Calculated properties

r²SCAN+rVV10 gives TiSn2O4 [P21/c] (no spin) a ρ_calc of 5.54 g cm⁻³ and a crystal binding energy relative to isolated atoms of 5.55 eV/atom.

r2SCAN gives SrRu2O4 [I41/amd] a mean atomic volume of 14.4 A^3/atom.

r²SCAN+rVV10 predicts that Ti2SiS5 [P1] (remark: the magnetic order is undecided) has a magnetic moment per atom of 0.02 Bohr magnetons per atom.

r2SCAN predicts that the (101) Mg2SiO4 surface [Pbam] has a surface formation energy of 1.18 J m⁻².

r2SCAN predicts that Ba3O2(O2) [I4/mmm] has a magnetic moment per atom of 0.00 Bohr magnetons per atom.

HSE06 predicts that CaRuO4 (calcium ruthenium oxide) [I4_1/amd] has a calculated band gap Eg of 2.42 eV.

r2SCAN gives Ti4C (titanium carbide) [Cmmm] (remark: the magnetic order is undecided) a magnetic moment per atom of 0.19 Bohr magnetons per atom.

r²SCAN+rVV10 gives RuTeS [P2_1/c] a mean atomic volume of 19.0 A^3/atom.